compound; symmetry; theory; bulk modulus B0 [GPa]
orthorhombic CoTaSi2; Pmmm; PET-OMat-S (machine-learned potential); 176